DFT results

## interstitial O in amorphous Ga-Zn oxide (Ga:Zn = 1:2), at a site where it rests at charge 0 as a peroxide ion, with O bonded to Ga at 1.89 Å, Zn at 2.03 Å, and O bonded to Zn at 2.05 Å, Zn at 2.23 Å, Zn at 2.24 Å
HSE06 (relaxed in HSE06) results
remark: a learned potential made the glass; not checked against measurements, and a related check on crystals missed; one site in one model
(0/−1) CTL below the CBM: 1.25 eV
(−1/−2) CTL below the CBM: 1.51 eV
(0/−2) CTL above the VBM: 1.39 eV
(0/−1) CTL above the VBM: 1.52 eV
(−1/−2) CTL above the VBM: 1.26 eV

## clean Co(0001), reaction HfCp(OMe)3 → Hf(C5H5)(OMe)2* + OMe* (HfCp(OMe)3 = (cyclopentadienyl)trimethoxohafnium), in-plane cell area 0.84 nm²
r2SCAN+rVV10 results
remark: crowded by its periodic images
d_TS(Hf–O) of the bond cleaved in the reaction: 3.01 Å
minimum possible magnitude of the transition state's imaginary frequency: 125 1/cm

## bare m-ZrO2(-111) surface, surface O atom (bonded to 3 Zr, and to Hf of the adsorbate; 0.4 Å below the adsorbate-free surface's top heavy atom) beside intact adsorbed Hf(NEtMe)4, coverage = 0.75/nm2
HSE06 ΔSCF on r2SCAN+rVV10 geometries results
remark: its lab check passed, but had no case like this
O 1s XPS binding energy referred to the vacuum level of the surface before adsorption and calibrated to a single measured peak: 534.97 eV
O 1s relative binding energy (substrate line set to zero): -0.21 eV

## hydrogen-free a-SiOC containing 9 at.% carbon (Si42C10O64 cell), reaction Si-O + HCl → Si-Cl + H-O of one molecule with one Si-O bond, in the TS for cleavage of one 1.7 Å bond selected for a low saddle-point energy, between the attacked Si (bonded to 3 O, 1 C) and the leaving O (bonded to 2 Si, bond angle 125°)
r2SCAN+rVV10 results
remark: the glass is a bond-switching model
imaginary vibrational frequency with the remaining glass atoms frozen: 48 1/cm
distance between the attacked Si and the leaving O: 1.89 Å
Si–Cl_mol distance at the attacked Si: 2.68 Å
d(Cl_molecule–H_transferred): 1.67 Å
r(leaving O···transferred H): 1.09 Å